First-principles data

PBEsol predicts that C15 TiCo2 (Fd-3m) (under uniaxial strain of -3% in the [001] direction) has a density of states at the Fermi energy of 1.443 states/eV per atom, a strain energy of 9.324 meV atom⁻¹ and an applied uniaxial stress (σ > 0 for tension) of -7.951 GPa.
PBE gives tetragonal CrMoO6 (P4mm) (remark: without LO-TO splitting) a top zone-centre optical mode of 1031 cm-1.